First-principles data

Q: What does r2SCAN+rVV10 give for Ge(111)-H surface (one H on each top Ge atom) at an adsorbed HCl coverage of 1.6 per nm² (in-plane supercell area: 1.25 nm2) (remark: a rebuilt layer, which a real surface needn't reach; this method missed its lab check on level shifts)?
A: The shift of the vacuum level from the unmodified surface (against the potential deep in the slab) is 0.73 eV.

Task: estimate the ωB97M(2) with measured sublimation enthalpies and rev-vdW-DF2's formation energy of the solid result for the reaction Ti(CH3)2Cp2(g) + 17 AlH(CH3)2(g) → Al3Ti(s) + 2 AlCp(g) + 12 Al(CH3)3(g) + 17/2 H2(g) (remark: the same calculation in ωB97M-V missed its lab check).
Answer: reaction enthalpy at 298 K -5.67 eV

Q: What does hybrid DFT (HSE06) give for a Be substitutional on Ge (Be(Ge)) in hexagonal germania?
A: The zero phonon line (electron capture at charge -1) is 2.40 eV, the relaxation energy (electron capture at charge -1) is 1.13 eV, the mean phonon energy (electron capture at charge -1) is 82 meV, the lower bound on the Huang Rhys factor (electron capture at charge -1) is 13.9, the classical barrier to nonradiative capture (electron capture at charge -1) is 0.35 eV and the emission peak if radiative (electron capture at charge -1) is 1.27 eV.

Task: estimate the RPBE on r2SCAN geometries result for one impact of a neutral 15 eV Ar atom on rearranged form of amorphous SiO2 with F (incident along the normal, aimed at a point 0.1 Å from the highest atom, which is F, on a line that passes 0.10 Å from F 0.8 Å above the top and 1.02 Å from Si 0.4 Å below the top, slab at 0 K) (remark: not checked against measurements; a longer run might end differently; one trajectory, not a mean; a learned potential made the glass).
Answer: lasting energy change (of the relaxed slab holding the Ar and whatever left it, at rest, over the untouched slab and the free projectile) 3.36 eV

Task: estimate the HSE06 ΔSCF on r2SCAN geometries result for an In atom (neighbours O at 2.05, 2.10, 2.14 and 2.35 Å; H at 1.80 Å; nearest metal Ga at 3.15 Å; 1.8 Å from the defect) at interstitial H (charge -1; as H on metal; nearest metals In at 1.8 Å, In at 2.0 Å, Ga at 3.1 Å, Ga at 3.5 Å and Ga at 3.7 Å) in indium gallium oxide (amorphous, 1 In per 1 Ga) (remark: not checked against measurements; a learned potential made the glass; usually not the lowest form at this charge; without the cell's charged background, about 0.2 eV higher per unit of positive charge).
Answer: core-level In 3d binding-energy shift (relative to its element's mean in the defect-free film) 0.01 eV

Q: What does LAK on r2SCAN geometries give for a Zn atom (bonded to 5 O; to 4 O without the defect; 3.08 Å from the defect) at an O vacancy with one H 2.6 Å away (charge -1; as H on metal; the missing O was bonded to 1 In and 2 Ga; the metals nearest to the vacant site are Ga at 1.4 Å, In at 1.9 Å, Ga at 2.1 Å, Zn at 3.1 Å and Ga at 3.4 Å) in amorphous In-Ga-Zn oxide (In:Ga:Zn = 1:4:1) (remark: such values missed their lab check; a learned potential made the glass; metals trap two of the electrons, and in HSE06 such forms are almost never as stable as charge +1)?
A: The quadrupole coupling C_Q of ⁶⁷Zn is 15.8 MHz.

Q: What does r2SCAN ΔSCF on r2SCAN+rVV10 geometries give for a surface Ti atom (bonded to 7 Si, and to N of the adsorbate; 0.1 Å above the adsorbate-free surface's top heavy atom; one of 2 alike) beside intact adsorbed Zr(NMe2)4 on bare C54-TiSi2(001) (coverage 0.64 per nm²) (remark: its lab check passed, but had no case like this; the thin slab distorts; the surface is metastable, as it has a lower form; a bond of the surface opens)?
A: The core-level Ti 2p3/2 binding-energy shift (relative to the substrate's own line) is 0.72 eV, the initial-state part of the Ti 2p3/2 shift (relative to the substrate's own line) is 1.01 eV and the final-state (screening) part of the Ti 2p3/2 shift (relative to the substrate's own line) is -0.29 eV.

Task: estimate the LAK on r2SCAN geometries result for a Zn atom (bonded to 4 O; 2.95 Å from the defect) at an O vacancy (charge +2; the missing O was bonded to 1 Ga and 3 Zn; nearest metals Zn at 2.1 Å, Zn at 2.3 Å, Ga at 2.9 Å, Zn at 2.9 Å and Zn at 3.4 Å) in amorphous multicomponent oxide with In, Ga and Zn cations in a mole ratio of 1:1:2 (remark: such values missed their lab check; a learned potential made the glass; the sign means little, as η is near 1).
Answer: quadrupole coupling C_Q of ⁶⁷Zn -27.4 MHz

Task: estimate the hybrid DFT (HSE06) result for interstitial H near the interface of amorphous HfO2 on amorphous Al2O3 (5.8 Å into the amorphous HfO2 from interface 1, bonded to 1 O at charge +1, bonded to 3 Hf at charge -1) (remark: one site in one model; a metastable level; the H stays a proton, with its electrons on the stack's own atoms; its depth differs with its charge; this method missed its lab check).
Answer: transition level above valence band of amorphous HfO2 (0/-1) 3.44 eV, transition level below conduction band of amorphous HfO2 (0/-1) 2.11 eV, transition level above valence band of amorphous Al2O3 (0/-1) 3.62 eV and transition level below conduction band of amorphous Al2O3 (0/-1) 1.82 eV

Task: estimate the rev-vdW-DF2 result for a single F atom adsorbed on monolayer 1T-HfSe2 (remark: the same calculation in r2SCAN+rVV10 missed its lab check on barriers).
Answer: hopping diffusion barrier in the easiest direction 0.798 eV

Q: What does ωB97M-V//ωB97X-D3(BJ) give for the gas-phase ion-pair formation e⁻ + Al(OH)(Me-amd)2 → Al(OH)(Me-amd)⁺ + Me-amd⁻ + e⁻ (Me-amd: N,N'-dimethylacetamidinato) (remark: not checked against measurements)?
A: The thermochemical threshold energy at 0 K is 8.18 eV.

Task: estimate the DFT (r2SCAN) result for the O–C complex (O(i)–C(i)) in 4H-silicon carbide (4H polytype, charge -1, Cs symmetry, local vibrational mode: the 5th highest of 5 found about its light atoms, in a phonon gap).
Answer: share of the mode's kinetic energy (on a Si 1.92 Å from the defect's O) 0.16, share of the mode's kinetic energy (on the defect's C) 0.12, share of the mode's kinetic energy (on a C 1.41 Å from the defect's C) 0.10, share of the mode's kinetic energy (on a nearby C, the higher in share of 2 such) 0.09, share of the mode's kinetic energy (on a nearby C, the lower in share of 2 such) 0.07 and share of the mode's kinetic energy (on the defect's O) 0.07

Task: estimate the hybrid DFT (HSE06) result for Al on Zn's site next to Li on Zn's site in wurtzite ZnO (P63mc) (in its lowest form at each charge) (remark: not checked against measurements).
Answer: lowest principal value of the elastic dipole (positive if it expands the crystal) (charge 0) -6.5 eV, middle principal value of the elastic dipole (positive if it expands the crystal) (charge 0) -6.2 eV and highest principal value of the elastic dipole (positive if it expands the crystal) (charge 0) -5.8 eV

Task: estimate the r2SCAN on HSE06 geometries result for the vacancy–Mg complex (v(Al)–Mg(Al)) in aluminum nitride (charge 0, spin 1, about Cs symmetry, nucleus: Mg with 4 N at 2.01 to 2.06 Å, part of the defect, 3.11 Å from the atom with the most spin) (remark: the ground state is unsure; may be spin-contaminated; the isotropic part lacks core polarization).
Answer: isotropic ²⁵Mg hyperfine coupling a -1.83 MHz and axial ²⁵Mg hyperfine coupling b (A∥ = a + 2b) 0.22 MHz

Task: estimate the DD-r2SCAN + one-dimensional multiphonon theory with HSE06 coupling result for the H–vacancy complex (H(i)–v(In)) in IGZO (P2/m) (with an ordered cation distribution, In sublattice site surrounded by 6 O at 2.19 Å on average, net spin moment 1 μB when the charge is +1 and 0 μB when it is 0) (remark: one charge is never the lowest (negative U); from an extrapolated curve; near or past the s-wave limit, so it only shows fast capture; such values missed their lab check badly, and real capture can be far faster).
Answer: direct multiphonon capture cross-section at 300 K (hole capture at charge 0) 1e-14 cm²

Task: estimate the r2SCAN+rVV10 result for the etch step CHF3(g) → CF2 (near the surface, with no covalent bond to it) + F (on 1 Ga) + H (on 1 N) (CHF3 breaking its C-F bond) on adsorbate-free GaN(10-10) (lateral cell size: 0.99 nm²) (remark: other bonds change too; charges from the smooth valence density).
Answer: total Bader charge of the atoms that came from the gas (at the transition state) -0.16 e

Task: estimate the r2SCAN ΔSCF on r2SCAN+rVV10 geometries result for an N atom (in C9H17HfN2O3; bonded to 2 C and Hf, and to Hf of the surface; one of 2 alike) of the adsorbed product of the step O-Hf(C5H5)(NMe2)2* + O3 → O-Hf(NMe2)2(C5H5O3)* (earlier: HfCp(NMe2)3 binds at O-H and loses NMe2 as HNMe2) on hydroxylated m-HfO2(-111) with terminal and bridging OH coverages of 2.3 and 2.3 nm⁻² (surface coverage 0.76 nm⁻²) (remark: not checked against measurements; the product may have lower forms).
Answer: core-level N 1s binding-energy shift (relative to N bonded to 2 C and Hf in gaseous HfCp(NMe2)3, a mean over 3 such atoms) 0.18 eV, initial-state part of the N 1s shift (relative to N bonded to 2 C and Hf in gaseous HfCp(NMe2)3, a mean over 3 such atoms) 1.21 eV and final-state (screening) part of the N 1s shift (relative to N bonded to 2 C and Hf in gaseous HfCp(NMe2)3, a mean over 3 such atoms) -1.03 eV

Q: What does HSE06 on r2SCAN geometries give for an O atom (bonded to 2 In and 2 Zn; 3.93 Å from the defect) at an O vacancy holding one H (charge +1; as H on metal; the missing O was bonded to 1 In and 3 Zn; nearest metals Zn at 1.9 Å, Zn at 2.0 Å, In at 2.3 Å, Zn at 2.6 Å and Zn at 3.4 Å) in indium zinc oxide (amorphous, 1 In per 2 Zn) (remark: such values missed their lab check; a learned potential made the glass)?
A: The quadrupole coupling C_Q of ¹⁷O is 2.76 MHz.

Q: What does DFT (r2SCAN) give for the Zn–C complex (Zn(Ga)–C(O)) in beta-gallium(III) oxide (lowest-energy structure taken separately for each charge) (remark: not checked against measurements)?
A: The lowest principal value of the elastic dipole (positive if it expands the crystal) (charge +3, Fermi level at the valence band top) is 2.8 eV, the middle principal value of the elastic dipole (positive if it expands the crystal) (charge +3, Fermi level at the valence band top) is 8.9 eV and the highest principal value of the elastic dipole (positive if it expands the crystal) (charge +3, Fermi level at the valence band top) is 13.1 eV.

Task: estimate the harmonic transition-state theory on RPBE//rev-vdW-DF2 result for the reaction Ir(CH2CHCHCH2)(Cp)* + O* → Ir(CH2CHCHCH2)* + cyclo[CH(O)CHCHCHCH]* on Ir(211) (remark: the path may rise further; only an estimate, as no saddle converged).
Answer: log10 of the backward rate constant in s⁻¹ (300 °C, per site at unit coverages) -16.6

Task: estimate the TASK result for interstitial O near the interface of Al2O3 on cation-terminated In0.5Ga0.5As(001) (0.7 Å into the In0.5Ga0.5As from interface 2, the lower cation-terminated (001) face of In0.5Ga0.5As against Al2O3, bonded to 1 Al + 1 Ga + 1 In at charge 0, bonded to 1 Al + 1 Ga at charge -2) (remark: one site in one model; the defect moves or rebonds away from this site; not converged with the cell's size; the same calculation in HSE06 missed its lab check).
Answer: effective correlation energy U (charge -1) -1.20 eV

Task: estimate the DFT (r2SCAN) result for a Zn atom (bonded to 4 O; 2.95 Å from the defect) at an O vacancy (charge 0; the missing O was bonded to 2 Ga and 1 Zn; nearest metals Ga at 1.6 Å, Zn at 1.7 Å, Ga at 2.8 Å, Zn at 3.0 Å and Ga at 3.2 Å) in gallium zinc oxide (amorphous, 1 Ga per 1 Zn) (remark: not checked against measurements; a learned potential made the glass; with the core hole its sign may differ).
Answer: initial-state Zn 1s binding-energy shift (relative to its element's mean in the defect-free film) -0.43 eV and initial-state Zn 1s binding-energy shift (relative to the same atom without the defect) -0.08 eV

Q: What does HSE06 on r2SCAN geometries give for an O atom (bonded to 1 In and 3 Zn; 3.16 Å from the defect) at an O vacancy holding two H (charge 0; as one H on metal and a hydroxyl; the missing O was bonded to 2 In and 1 Ga; nearest metals Ga at 1.9 Å, In at 2.3 Å, In at 2.5 Å, Zn at 3.2 Å and Zn at 3.8 Å) in amorphous multicomponent oxide with In, Ga and Zn cations in a mole ratio of 5:1:6 (remark: such values missed their lab check; a learned potential made the glass; it may ionize in a larger cell)?
A: The quadrupole coupling C_Q of ¹⁷O is -3.11 MHz.

Task: estimate the r2SCAN+rVV10 result for polar orthorhombic (Pca21) Hf0.5Zr0.5O2 with Y on 6.25% of the cation sites and Ta on 6.25% of the cation sites ((001) film at 0% biaxial strain, one quasi-random Hf14Zr14Y2Ta2O64 cell, uniform polarization reversal through the tetragonal structure) (remark: not checked against measurements).
Answer: switching barrier 55.6 meV per formula unit, energy of the reversed state relative to the start, with the dopants left in place -4.3 meV per formula unit and spontaneous polarization (half the charge switched along c) 52.9 μC/cm²

Q: What does r2SCAN+rVV10 give for a shorted thin-film capacitor of wurtzite-structured Zn0.67Mg0.33O(0001) with Al-terminated RuAl(001) as top and bottom electrodes (8 cation layers thick, ordered alloy with zigzag minority-cation chains, CsCl-type RuAl strained to match the film, abrupt interfaces, single domain) (remark: not checked against measurements; the electrode is strained by up to 5.9%; carriers spilled into the film in r2SCAN+rVV10, so barriers and fields reflect a pinned band edge, not the interface)?
A: The out-of-plane polarization in the film's middle as a share of the bulk's is 99 %.

Q: What does r2SCAN+rVV10 give for tetragonal (P4mm) KNbO3(001) sandwiched between short-circuited Ir(001) electrodes (film 16 cation planes thick, bottom/top terminal layers NbO2/KO, fcc Ir electrodes adopting the film's in-plane lattice parameter, abrupt, single-domain, polarization directed toward the upper interface, layer count begins at the interface the polarization points away from) (remark: not checked against measurements)?
A: The out-of-plane polar cation-anion offset in cation plane 7 is 0.15 Å, the out-of-plane polar cation-anion offset in cation plane 8 is 0.09 Å, the out-of-plane polar cation-anion offset in cation plane 9 is 0.15 Å, the out-of-plane polar cation-anion offset in cation plane 10 is 0.09 Å, the out-of-plane polar cation-anion offset in cation plane 11 is 0.15 Å and the out-of-plane polar cation-anion offset in cation plane 12 is 0.09 Å.

Task: estimate the LAK on r2SCAN geometries result for a Ga atom (bonded to 4 O at 1.80 to 1.89 Å) in amorphous multicomponent oxide with In, Ga and Zn cations in a mole ratio of 2:1:2 (no defects, quench #7) (remark: such values missed their lab check; a learned potential made the glass).
Answer: quadrupole coupling C_Q of ⁷¹Ga 15.3 MHz

Task: estimate the DFT (r2SCAN) result for copper iodide (F-43m) ((111)[-1-12] shear loading, all other σij = 0).
Answer: distance between the Cu-I neighbours that the load stretches most (at 17.5% shear strain) 2.641 Å, distance between the Cu-I neighbours that the load stretches most (at 21% shear strain) 2.663 Å, distance between the Cu-I neighbours that the load stretches most (at 24.5% shear strain) 2.694 Å, distance between the Cu-I neighbours that the load stretches most (at 28% shear strain) 2.747 Å, distance between the Cu-I neighbours that the load stretches most (at 29.8% shear strain) 2.788 Å and distance between the Cu-I neighbours that the load stretches most (at 31.5% shear strain) 2.853 Å

Q: What does HISS give for an interface-adjacent H interstitial at the coherent Al0.5Ga0.5N/GaN(0001) heterointerface (2.6 Å into the Al0.5Ga0.5N from interface 2, the N face, (000-1), of GaN against Al0.5Ga0.5N, bonded to 1 Ga + 1 N at charge +1, bonded to 1 Al + 2 Ga at charge -1) (remark: one site in one model; a metastable level in HSE06; the same calculation in HSE06 missed its lab check)?
A: The transition level above valence band of GaN (0/-1) is 2.14 eV.

Q: What does DD-r2SCAN give for a Ca substitutional on Sn (Ca(Sn)) in cassiterite (stannic oxide) (N↑ − N↓ equivalent to 2 μB at q = +2 and 3 μB at q = +1, higher-lying local minimum at q = +2) (remark: may be a broken-symmetry spin state; the spin is unsure; such values missed their lab check)?
A: The effective phonon energy (charge +2, along the +2/+1 configuration coordinate) is 28 meV, the relaxation energy (charge +1, from the geometry of charge +2) is 1.35 eV, the Huang Rhys factor (charge +1, from the geometry of charge +2) is 37, the effective phonon energy (charge +1, along the +2/+1 configuration coordinate) is 32 meV and the emission width at 0 K (electron capture at charge +2) is 0.53 eV.

Q: What does r2SCAN+rVV10//rev-vdW-DF2 give for Al(CH3)2 adsorbed on Al/Ni-terminated NiAl(110) precovered with 3.2 PF3 per nm² (0.94 nm² cell) (remark: the same calculation in rev-vdW-DF2 missed its lab check on clean surfaces)?
A: The formation energy (against Al(s), CH4(g) and H2(g)) is 0.32 eV and the change in adsorption energy from the clean surface (positive if weaker) is 0.15 eV.

Task: estimate the hybrid DFT (HSE06) result for the vacancy–Sn complex (v(Ga)–Sn(Ga)) in gallium(III) arsenide (charge 0, spin 1, about Cs symmetry, nucleus: As with 3 Ga at 2.44 to 2.46 Å, with the most spin) (remark: probably depends on the cell's size; the isotropic part lacks core polarization; in a test radical the isotropic part was over 25% off the all-electron value).
Answer: principal ⁷⁵As hyperfine value (smallest in size) 114 MHz, principal ⁷⁵As hyperfine value (middle in size) 119 MHz and principal ⁷⁵As hyperfine value (largest in size) 314 MHz